[DFT (PBEsol)] Ru at the Σ9 (221)[1-10] symmetric tilt grain boundary in bcc Mo, one solute atom per 0.89 nm² (remark: the same calculation in r2SCAN missed its lab check): segregation energy from a substitutional site in bulk Mo (negative if bound) (most stable site) = -1.34 eV
[DFT-LDA] t-HfO2:Gd (P42/nmc) with 6.25% Gd on the cation sublattice and 1.56% charge-compensating V_O on the O sublattice, film constrained in plane to the (001) net of the polar phase, biaxially strained by +1%, own lowest-energy orientation, alloy modeled by one Hf30Gd2O63 SQS (remark: the same calculation in r2SCAN+rVV10 missed its lab check; the tetragonal cell is distorted, and is tetragonal only on average): mean static permittivity (at fixed strain) = 17.0, static permittivity normal to the film (at fixed strain, with its fourfold axis in the film's plane) = 19.1, lowest principal static permittivity (at fixed strain) = 13.9, middle principal static permittivity (at fixed strain) = 17.7, highest principal static permittivity (at fixed strain) = 19.4
[rev-vdW-DF2] Cl on S's site in free-standing monolayer MoS2 (2H) under 4% biaxial tension (remark: depends on the cell's size; a carrier spreads over the cell; such values missed their lab check): transition level above valence band (+1/0) = 0.50 eV, transition level below conduction band (+1/0) = 0.40 eV, transition level relative to the vacuum level (+1/0) = -5.44 eV
[r²SCAN+rVV10] methylated amorphous SiO2 (a model of SiOCH), with 2.8 Si-CH3 and 1.4 OH per nm², carrying the product of O-H* + Mo(NtBu)2(NMe2)2 → O-Mo(NtBu)2(NMe2)* + HNMe2, reaction Mo(NtBu)2(NMe2)* + H2 → MoH(NtBu)2* + HNMe2, 1.45 nm² supercell (remark: not checked against measurements; one patch of a glass that a learned potential made; the reference surface relaxed to a lower form; the slab may have a lower form): activation barrier (from the adsorbed state) = 1.28 eV, transition-state energy (relative to the separated reactants) = 1.21 eV, reaction energy (from the separated reactants to the adsorbed products) = -0.38 eV, reaction energy (from the separated reactants to the separated products) = 0.76 eV, desorption energy of the gaseous product = 1.15 eV
[r2SCAN meta-GGA] Pt (Fm-3m), in shear on (001) along [100], other stresses relaxed (remark: a lower, probably false magnetic state was set aside): volume change (at 1.4% shear strain) = 0.0 %, volume change (at 2.4% shear strain) = 0.0 %, volume change (at 3% shear strain) = 0.1 %, volume change (at 3.5% shear strain) = 0.1 %, volume change (at 4.4% shear strain) = 0.1 %, volume change (at 4.7% shear strain) = 0.2 %
[r²SCAN+rVV10] antipolar o-HfO2 (Pbca) containing 6.25% Gd and 6.25% Sc on a cation basis plus compensating V_O on 3.12% of the O sublattice, zero stress, one Hf28Gd2Sc2O62 special quasirandom structure (SQS) (remark: not checked against measurements): shortest edge of the pseudocubic cell = 5.026 Å, middle edge of the pseudocubic cell = 5.098 Å, longest edge of the pseudocubic cell = 5.226 Å
[r²SCAN+rVV10] one Mn atom on defect-free freestanding single-layer GaSe, at its adsorption site: Bader charge of Mn = 0.85 e, Hirshfeld moment of Mn = 3.90 μB, net spin moment = 3 μB, shortest Mn-Ga distance = 2.38 Å, shortest Mn-Se distance = 2.42 Å
[B2GP-PLYP-D3(BJ)//ωB97X-D3(BJ)] gas-phase dissociative ionization e⁻ + TaO(OMe)2 → Ta(OMe)2 + O⁺ + 2 e⁻ (remark: not checked against measurements; a ground state's spin is unsure): thermochemical threshold energy at 0 K = 21.44 eV
[HSE06 hybrid DFT] B20 ruthenium monosilicide, Fe in an interstitial position (Fe_i) (remark: an unsure finite-size correction; a lower state may be missing; spin-orbit coupling matters here, and is left out; less sure for a partly filled d or f shell; this method missed its lab check): transition level above valence band (+1/0) = 0.32 eV, transition level below conduction band (+1/0) = 0.43 eV, transition level above valence band (0/-1) = 0.58 eV, transition level below conduction band (0/-1) = 0.17 eV
[r2SCAN meta-GGA] amorphous InGaZnO4 quenched at 3 K/ps, In atom (bonded to 6 O; 3.60 Å from the defect) at interstitial H (charge +1; as a hydroxyl; nearest metals In at 2.5 Å, In at 2.7 Å, In at 2.7 Å, Zn at 2.7 Å and Ga at 2.7 Å) (remark: such values missed their lab check, which had only other elements; a learned potential made the glass): quadrupole coupling C_Q of ¹¹⁵In = 181 MHz, field-gradient asymmetry η = 0.68
[r²SCAN+SOC] orthorhombic GaPd2 (#62), r2SCAN-relaxed structure, b < a < c: ballistic conductance per area (across the (001) plane) = 0.627 ×10¹⁵ S/m², ballistic conductance per area (across the (100) plane) = 0.416 ×10¹⁵ S/m², ballistic conductance per area (across the (010) plane) = 0.602 ×10¹⁵ S/m², ballistic conductance per area (across the (110) plane) = 0.551 ×10¹⁵ S/m², ballistic conductance per area (across the (101) plane) = 0.503 ×10¹⁵ S/m², ballistic conductance per area (across the (011) plane) = 0.639 ×10¹⁵ S/m²
[transition-state theory on optB88-vdW//r²SCAN+rVV10 (no better than guessing on published processes)] bare TiN(100) vs. a-Al2O3, σ(OH) = 7.2 nm⁻², initial uptake of bis(tert-butylimido)bis(dimethylamido)molybdenum after the inhibitor 3-hexyne (100 Pa; a full layer wherever it stays), under 10 Pa of precursor (remark: r2SCAN+rVV10 missed its lab check on sticking probabilities; first steps on ideal surfaces, not a film's selectivity; one patch of a glass that a learned potential made; the limits are for a further step that takes 1 s or no time; the slab has a lower form; this approach missed its lab check on selectivity; uptake on TiN(100) is rough): lower limit of log10 of the uptake rate on TiN(100) over that on Al2O3 (350 °C) = -24.5, upper limit of log10 of the uptake rate on TiN(100) over that on Al2O3 (350 °C) = -22.2